LAK ΔSCF on r2SCAN geometries run on amorphous Ga-Zn oxide (Ga:Zn = 2:1), Ga atom (neighbours O at 1.82, 1.83, 1.84 and 2.05 Å; nearest metal Ga at 3.01 Å; 2.62 Å from the defect) at an O vacancy (charge +2; the missing O was bonded to 2 Ga and 1 Zn; nearest metals Zn at 1.8 Å, Ga at 2.1 Å, Ga at 2.6 Å, Zn at 3.0 Å and Ga at 3.3 Å) (remark: not checked against measurements; a learned potential made the glass; without the cell's charged background, about 0.2 eV higher per unit of positive charge) finished: Ga 2p chemical shift in binding energy, referenced to the average of all Ga sites in the defect-free film = 0.40 eV
PBEsol on r2SCAN geometries run on Ni2Al3 intermetallic (P-3m1), vacancy-mediated migration of Zr, on Ni's site, paired with a vacancy of Ni (remark: not checked against measurements; a lower resting form in this method isn't counted; an upper bound; activation energies built on it missed their lab check) finished: in-plane migration barrier, (001) plane = 2.24 eV, E_m (3D), upper bound = 2.43 eV, maximum saddle-point energy of the dopant-moving jumps, with the lowest dopant–vacancy pair as zero = 1.26 eV
LAK on r2SCAN geometries run on am-In2O3, O atom (bonded to 4 In; 3.30 Å from the defect) at interstitial H (charge -1; as H on metal; nearest metals In at 1.9 Å, In at 2.0 Å, In at 2.8 Å, In at 3.3 Å and In at 3.6 Å) (remark: such values missed their lab check; a learned potential made the glass; usually not the lowest form at this charge) finished: ¹⁷O QCC (C_Q) = 2.22 MHz
r2SCAN-D4/SMD//B3LYP-D4 run on aqueous cleavage of the Si-N bond of SiCl(OH)2-NHSiH3 (a cluster model of nitride with leftover Cl) by OH⁻ with N(CH3)4⁺, 3 further explicit waters, etchant at 1 mol/L, its parts already together, associative path (remark: this method missed its lab check; ωB97M-V's Si-N barriers are far below those from measured etch rates) finished: maximum Gibbs energy rise from the reactants or any minimum to a later transition state at 25 °C = 63.8 kJ/mol, log10 of the per-bond transition state theory rate in s⁻¹ at 25 °C with 1 M preformed etchant complex = 1.6
hybrid DFT (HSE06) run on near-interface Ge vacancy in SiO2/Si0.75Ge0.25(110) (Si0.75Ge0.25 pseudomorphic to Si), 2.8 Å into the Si0.75Ge0.25 from interface 1, at a site bonded to 4 Si (remark: one site in one model; a nearby site is lower; a lower state of another sort isn't counted; includes a wider rearrangement of the stack; not converged with the cell's size; this method missed its lab check) finished: disproportionation energy U_eff for 2 D^q → D^(q+1) + D^(q−1), q = 0 = 1.29 eV, disproportionation energy U_eff for 2 D^q → D^(q+1) + D^(q−1), q = -1 = 0.18 eV
rev-vdW-DF2 run on Ru(0001)-(2×2)-O (hcp hollow, 1/4 ML), band of the C-H stretch of CH bonded to two C and Pt (the higher in wavenumber of 2 such; 3 modes per cell) at the reacting site after the step Pt(MeCp)Me3 → Pt(MeCp)Me2* + Me*, 1.0 nm² cell (remark: such values missed their lab check in r2SCAN+rVV10; the product may have lower forms) finished: intensity-weighted mean harmonic frequency = 3141 cm-1
DFT (r2SCAN) run on cubic ZnTe, V_Zn–Cl_Te pair, charge -1, C3v symmetry finished: ⟨d(Cl–Zn)⟩ (defect Cl, 3 neighbors, 64-site cell, 1 k-point) = 2.564 Å, total spin moment m_spin = 0 μ_B
rev-vdW-DF2//r2SCAN+rVV10 run on SrF2(111), reaction Sr* + 2 F* + 2 PMe3(g) → Sr vacancy + SrF2(PMe3)2(g) at a top Sr atom (originally bonded to 7 F), 1.29 nm² cell (remark: not checked against measurements) finished: overall reaction energy per removed atom = 4.86 eV
r2SCAN+rVV10 run on 3.12 cat.% Y + 3.12 cat.% Gd co-doped tetragonal ZrO2 (P42/nmc) with compensating O vacancies on 1.56% of O sites, stress-free, one quasi-random Zr30YGdO63 cell finished: mean Born charge of yttrium = 3.99 e, mean Born charge of zirconium = 5.42 e, mean Born charge of gadolinium = 4.07 e, mean Born charge of oxygen = -2.71 e
harmonic transition-state theory on rev-vdW-DF2 run on SiF2I2(a) → SiFI2(a) + F(a) on Ti5Si3(0001)-Si/Ti (remark: this method missed its lab check on barriers; the program warned about an electronic state; an adsorbate has partly split; the barrier may be too low, as DFT didn't follow the whole path; it probably has a faster way to split) finished: log₁₀ of the forward rate constant k_f (s⁻¹) at 200 °C = 10.1, log₁₀ of the forward rate constant k_f (s⁻¹) at 300 °C = 10.6, log₁₀ of the forward rate constant k_f (s⁻¹) at 400 °C = 10.9
DD-r2SCAN run on m-HfO2, H_i–Ti_Hf pair, net spin 0 μB at charge -1 and 1 μB at charge -2, in a metastable form at charge -1 (remark: one charge is never the lowest (negative U); the pair isn't bound at some charges; such values missed their lab check) finished: Franck–Condon relaxation energy in charge state -1 after a vertical transition from charge state -2 = 1.07 eV, Huang-Rhys parameter for charge state -1, from the relaxed geometry of charge state -2 = 19, effective harmonic phonon energy of the q = -1 potential energy curve in the -1/-2 configuration coordinate diagram = 49 meV, Franck–Condon relaxation energy in charge state -2 after a vertical transition from charge state -1 = 1.13 eV, Huang-Rhys parameter for charge state -2, from the relaxed geometry of charge state -1 = 21, effective harmonic phonon energy of the q = -2 potential energy curve in the -1/-2 configuration coordinate diagram = 47 meV
hybrid DFT (HSE06) run on near-interface V_Si in the Hf0.5Zr0.5O2/SiO2/Si(001) gate stack, 1.7 Å into the Si from interface 1, the upper (001) face of Si against SiO2, at a site bonded to 4 Si (remark: one site in one model; the defect moves or rebonds away from this site) finished: net spin polarization N↑ − N↓ in charge state +2 = 0.00 μ_B, shortest Si···Si separation across the vacancy, charge state +2 = 3.00 Å